Simulation summary

When CaAl2O4 (monocalcium aluminate) [R-3m] is calculated with DFT (r2SCAN), the net moment is 0.00 μB/atom. We ran hybrid DFT (HSE06) on magnesium hafnium nitride (Mg6Hf9N16) [C2/m] and found that its net moment is 0.00 μB/atom. We ran r2SCAN+rVV10 on the Ba-Sn-Bi compound BaSn2Bi [R-3m] and found that its net moment is 0.00 μB/atom. We ran hybrid DFT (HSE06) on CuGa3P2S2 [Pmc2_1] and found that its net moment is 0.00 μB/atom. When the Sc-Zr-Pt compound ScZrPt6 [P6_3/mmc] is calculated with DFT (r2SCAN), the net moment is 0.00 μB/atom. We ran r2SCAN+rVV10 on Li3Cd28VSe32 [R3m] and found that its net moment is 0.00 μB/atom. We ran DFT (r2SCAN) on calcium hafnium nitride (Ca2Hf2N3) [R-3m] and found that its net moment is 0.00 μB/atom. We ran DFT (r2SCAN) on barium hafnium nitride (BaHf6N9) [P-1] and found that its net moment is 0.00 μB/atom. We ran DFT (r2SCAN) on the Hf-Zr-Ru compound HfZrRu2 [Fm-3m] and found that its net moment is 0.00 μB/atom. When cadmium osmium oxide (CdOsO4) [Cmmm] is calculated with DFT (r2SCAN), the net moment is 0.00 μB/atom. When In2Zr6As3S6 [P63/m] is calculated with DFT (r2SCAN), the net moment is 0.00 μB/atom. When strontium ruthenium oxide (Sr2Ru2O9) [P-1] is calculated with DFT (r2SCAN) (remark: the magnetic order is undecided), the net moment is 0.04 μB/atom. When scandium indium nitride (Sc3In2N2) [P-3m1] is calculated with DFT (r2SCAN), the net moment is 0.00 μB/atom. We ran DFT (r2SCAN) on monoclinic GaTe [C2/m] and found that its net moment is 0.00 μB/atom. We ran DFT (r2SCAN) on ScTiNb2C3N [P4/nmm] and found that its net moment is 0.00 μB/atom. We ran r2SCAN+rVV10 on Ga7As3O18 [P2/m] and found that its net moment is 0.00 μB/atom. When CuV2O6 [C2/c] is calculated with hybrid DFT (HSE06) (remark: the magnetic order is undecided), the net moment is 0.00 μB/atom. When Ag8PbMg16CdGa6S32 [P-42m] is calculated with hybrid DFT (HSE06), the net moment is 0.00 μB/atom. We ran DFT (r2SCAN) on the Zr-W-Re compound Zr3WRe5 [R-3m] and found that its net moment is 0.00 μB/atom. When stibiocolumbite (NbSbO4) is calculated with DFT (r2SCAN), the net moment is 0.00 μB/atom. When sodium niobium oxide (Na3Nb2O4) [P-3m1] is calculated with r2SCAN+rVV10, the net moment is 0.00 μB/atom. We ran DFT (r2SCAN) on K7La5H2O10 [R-3m] and found that its net moment is 0.00 μB/atom. When the Re-Rh compound ReRh [Pmma] is calculated with DFT (r2SCAN), the net moment is 0.00 μB/atom. When Cs2GaTaSe4S [P2_1] is calculated with r2SCAN+rVV10, the net moment is 0.00 μB/atom. We ran DFT (r2SCAN) on 1T-zirconium(IV) sulfide and found that its net moment is 0.00 μB/atom. We ran DFT (r2SCAN) on Sc3SiB6 [P2/m] and found that its net moment is 0.00 μB/atom. When Ba16GdSc14AlO40 [Pm] is calculated with DFT (r2SCAN) (remark: the magnetic order is undecided), the net moment is 0.10 μB/atom. When SrGe2 (strontium digermanide) [P6_3mc] is calculated with r2SCAN+rVV10, the net moment is 0.00 μB/atom. We ran DFT (r2SCAN) on TiSi8N12 [Pm] and found that its net moment is 0.00 μB/atom. We ran hybrid DFT (HSE06) on yttrium bismuth indium sulfide (Y5Bi2InS12) [C2/c] and found that its net moment is 0.00 μB/atom. When sodium gold zirconium oxide (NaAu3Zr2O6) [C2/m] is calculated with DFT (r2SCAN), the net moment is 0.00 μB/atom. When Ni2Pt7 [Immm] is calculated with DFT (r2SCAN), the net moment is 0.52 μB/atom.